Calculated properties

At the LAK level, the V_O^0 defect (next to 1 Li and 1 Ta) in trigonal LiBa3Ta2O9 (P-3m1) (30-site supercell, all Δμ = 0 relative to the elemental phases) (remark: doubtful: it includes the strain energy of another functional's geometry) shows a formation energy E_f of -0.12 eV.

At the DFT-PBEsol level, tetragonal Pt4PdNi5 (P4/mmm) shows a minimum optical phonon frequency ω_min at the Γ point (imaginary modes negative) of 49.26 1/cm.

At the DFT-r2SCAN level, the P_N defect (next to 6 Y) in trigonal YScN2 (P-3m1) (1 in every 24 substituted) shows a substitution energy of 3.30 eV.

According to DFT-r2SCAN, orthorhombic Ti2Au2AlGa3 (Fmmm) has a calculated density of 9.515 g/cm³, a mean NN distance of 2.777 Å, a cell parameter a of 7.692 Å, a b of 8.012 Å, a c-axis lattice parameter of 8.222 Å and an average distance between Al and its 12 nearest neighbours of 2.820 Å.

At the BLYP level, the V_Ag^0 defect in trigonal SrLaAg2Ge2 (P-3m1) (24-site supercell, all Δμ = 0 relative to the elemental phases) (remark: doubtful: it includes the strain energy of another functional's geometry) shows a formation energy E_f of 0.69 eV.

At the DFT-HSE06 level, the Ni_Zn defect in hexagonal Hf3Pd3Zn2 (P63/mcm) (1 in every 8 substituted) (remark: doubtful: the average over energy may be far from the value at the Fermi level itself, and can even change the other way) shows a N(E) within ~0.4 eV of EF of 0.536 states/eV per atom.

According to r2SCAN+D3(BJ), BiSbSe3 (Cm) has a heat of formation of -0.35 eV per atom.

According to DFT-r2SCAN, tetragonal NdIrSi3 (I4mm) has a N(E) within ~0.2 eV of EF of 0.341 states/eV per atom, a degree of spin polarisation around EF of 21.47 % and a largest on-site spin moment of 2.787 μ_B.

At the HISS level, cubic Ti4Ni3PtGe4 (P-43m) shows an atomic volume of 15.2 Å³/atom.

At the GW (G₀W₀@HSE06) level, NaLiMnS2 (P1) shows a calculated largest energy gap near the Fermi level of 4.156 eV and a calculated E_LUMO − E_HOMO of 4.156 eV.

According to DFT-PBEsol, orthorhombic Na2AgAsS4 (Pmn21) has a heat of formation of -0.50 eV per atom.

According to DFT-HSE06, the Si_C defect in tetragonal Ti2CO (I41/amd) (1 in every 8 substituted) has a N(E) within ~0.4 eV of EF of 0.281 states/eV per atom.

According to GW (G₀W₀@r2SCAN), tetragonal Na2PdH4 (I4/mmm) has a calculated largest energy gap near the Fermi level of 3.955 eV and a calculated E_LUMO − E_HOMO of 3.955 eV.

At the DFT-HSE06 level, tetragonal La4CoTe2(1 0 0) surface (I4/mmm) (4.8 Å slab) shows a N(E) within ~0.2 eV of EF of 0.875 states/eV per atom.

According to MS-B86bl, the In_Cu defect (12-fold site) in cubic Ti3Cu3O (Fd-3m) (1 in every 12 substituted) (remark: doubtful: the average over energy may be far from the value at the Fermi level itself, and can even change the other way) has a N(E) within ~0.4 eV of EF of 0.846 states/eV per atom.

According to DFT-HSE06, a sheet of orthorhombic LiSnBr3 (Cmc21) (2L) has an electron affinity χ of 3.28 eV.

According to DFT (LDA), a neutral Mg vacancy in MgIrRhAl (F-43m) (32-atom cell) has a N(E) within ~0.4 eV of EF of 0.465 states/eV per atom.

At the optB86b-vdW level, tetragonal Fe4Pt3Ni7 (P4/mmm) shows a N(E) within ~0.4 eV of EF of 1.151 states/eV per atom, a degree of spin polarisation around EF of -40.50 % and a largest on-site spin moment of 2.651 μ_B.

According to DFT-r2SCAN, the Br_S defect in tetragonal MgCd2HgS4 (I-42m) (1 in every 16 substituted) has a cell parameter a of 5.883 Å, a c-axis lattice parameter of 11.77 Å, an average of the 4 shortest interatomic distances from the doping site of 2.871 Å and a lattice volume change on a per-atom basis of 2.633 %.

According to DFT-HSE06, AgSbS3 (C2/m) (remark: doubtful: it includes the strain energy of another functional's geometry) has a heat of formation of -0.05 eV per atom.

According to HSE06+D3(BJ), monoclinic InS (C2/m) has a calculated band-gap energy of 1.64 eV. When InS (β, orthorhombic, Pnnm) is measured, the band gap is 2.07 eV (indirect).

At the DFT-r2SCAN level, monoclinic IrNiO4(0 0 1) surface (P2/c) (5.0 Å slab) shows a mean NN distance of 1.851 Å, a film thickness measured between the outermost atomic centers of 4.038 Å and a minimum distance between any two atoms of 1.804 Å.

At the DFT-HSE06 level, a neutral Cr-on-Pt antisite (next to 4 Hf and 8 Pt) in HfCrPt6 (P4/mmm) (32-atom cell, from the pure elements) (remark: doubtful: it includes the strain energy of another functional's geometry) shows a formation energy E_f of 0.87 eV.

At the DFT-PBEsol level, the O_i^0 defect in tetragonal Sr2Zn3Ga4Ge (P-4m2) (30-site supercell, all Δμ = 0 relative to the elemental phases) shows a formation energy E_f of -2.61 eV.